BiO2Zr2(101) surface (I4/mmm, No. 139), 3.5 Å thick layer / hybrid DFT (HSE06) (remark: doubtful: it includes the strain energy of another functional's geometry) / surface energy γ: 1.2 J/m²
MoNi2Pt(100) surface (I4/mmm, No. 139), 9.3 Å thick layer / hybrid DFT (HSE06) (remark: doubtful: it includes the strain energy of another functional's geometry) / surface energy γ: 2.6 J/m²
BrHK2S(010) surface (P21/m, No. 11), 7.2 Å thick layer / MACE-MPA-0 (machine-learned potential) / surface energy γ: 0.3 J/m²
La3Cr2N6 (I4/mmm), (101) surface, 11.2 Å film / PET-OMat-S (machine-learned potential) / surface energy γ: 0.9 J/m²
TaMo (Pmmm), (110) surface, 11.7 Å film / DFT-PBEsol / surface energy γ: 3.2 J/m²
BaGe2Ru2(100) surface (Fddd, No. 70), 9.5 Å thick layer / DFT (r2SCAN) / surface energy γ: 1.4 J/m²
C2TaZr(010) surface (Pmmn, No. 59), 4.6 Å thick layer / hybrid DFT (HSE06) (remark: doubtful: it includes the strain energy of another functional's geometry) / surface energy γ: 1.9 J/m²
Nb3B4 (Immm), (010) surface, 4.9 Å film / DFT (r2SCAN) / surface energy γ: 3.8 J/m²
MgO2(110) surface (Pa-3, No. 205), 3.4 Å thick layer / DFT-PBEsol / surface energy γ: 1.4 J/m²
CaCo2B2N (I4/mmm), (100) surface, 5.1 Å film / PET-OMat-S (machine-learned potential) / surface energy γ: 1.9 J/m²
Co3Nb2Ru(10-10) surface (P63/mmc, No. 194), 12.4 Å thick layer / DFT-PBEsol / surface energy γ: 2.9 J/m²
Au6Bi2Ge(0001) surface (P-3m1, No. 164), 5.8 Å thick layer / DFT (r2SCAN) (remark: doubtful: it includes the strain energy of another functional's geometry) / surface energy γ: 0.6 J/m²